Computed values

Sr2RhGe in No. 160 was studied in phonons alone in r²SCAN, at 300 K, where its r2SCAN electron mean free path at 300 K equals 5.2 nm. Within phonons alone in r²SCAN, at 300 K, Y2RuGa4Ge2 in I4/mmm is found to have a r2SCAN electron mean free path at 300 K of 4.8 nm. TiV2C3 in No. 12 was studied in phonons alone in r²SCAN, at 300 K, where its r2SCAN electron mean free path at 300 K equals 2.9 nm. Within phonons alone in r²SCAN, at 300 K, YNi2Ga5 in No. 71 is found to have a r2SCAN electron mean free path at 300 K of 10.5 nm. Within phonons alone in r²SCAN, at 300 K, TaV2C in C2/m is found to have a r2SCAN electron mean free path at 300 K of 4.6 nm. Within phonons alone in r²SCAN, at 300 K, Au2InGa2 in No. 194 is found to have a r2SCAN electron mean free path at 300 K of 10.9 nm. ZrTaN in No. 129 was studied in phonons alone in r²SCAN, at 300 K, where its r2SCAN electron mean free path at 300 K equals 6.6 nm. LaMgNi2Ge2 in No. 164 was studied in phonons alone in r²SCAN, at 300 K, where its r2SCAN electron mean free path at 300 K equals 3.3 nm. Within phonons alone in r²SCAN, at 300 K, TaNbN in No. 129 is found to have a r2SCAN electron mean free path at 300 K of 4.6 nm. Within phonons alone in r²SCAN, at 300 K, orthorhombic Pt3Si is found to have a r2SCAN electron mean free path at 300 K of 8.6 nm. PrNiAs in No. 194 was studied in phonons alone in r²SCAN, at 300 K, where its r2SCAN electron mean free path at 300 K equals 5.4 nm. Er2GeSi2 in No. 71 was studied in phonons alone in r²SCAN, at 300 K, where its r2SCAN electron mean free path at 300 K equals 10.0 nm. Within phonons alone in r²SCAN, at 300 K, Li3Cu3Ga2 in No. 160 is found to have a r2SCAN electron mean free path at 300 K of 11.5 nm. Zr2CS MAX phase in No. 194 was studied in phonons alone in r²SCAN, at 300 K, where its r2SCAN electron mean free path at 300 K equals 19.7 nm. Ti4ON in P2/m was studied in phonons alone in r²SCAN, at 300 K, where its r2SCAN electron mean free path at 300 K equals 4.3 nm. rock-salt NdSb was studied in phonons alone in r²SCAN, at 300 K, where its r2SCAN electron mean free path at 300 K equals 29.3 nm. Within phonons alone in r²SCAN, at 300 K, AcIr3Ga2 in P6/mmm is found to have a r2SCAN electron mean free path at 300 K of 6.0 nm. Ti5Al2C3 in R-3m was studied in phonons alone in r²SCAN, at 300 K, where its r2SCAN electron mean free path at 300 K equals 12.2 nm. Within phonons alone in r²SCAN, at 300 K, BaSn2 in No. 194 is found to have a r2SCAN electron mean free path at 300 K of 5.8 nm. Within phonons alone in r²SCAN, at 300 K, Li2AgGa2 in R-3m is found to have a r2SCAN electron mean free path at 300 K of 12.4 nm. Within phonons alone in r²SCAN, at 300 K, Li4MgGa in No. 191 is found to have a r2SCAN electron mean free path at 300 K of 8.6 nm. Ho3P2S in No. 71 was studied in phonons alone in r²SCAN, at 300 K, where its r2SCAN electron mean free path at 300 K equals 14.6 nm. NdPt3B in No. 99 was studied in phonons alone in r²SCAN, at 300 K, where its r2SCAN electron mean free path at 300 K equals 36.8 nm. Within phonons alone in r²SCAN, at 300 K, Zr3Nb2Ge3 in P63/mcm is found to have a r2SCAN electron mean free path at 300 K of 3.9 nm.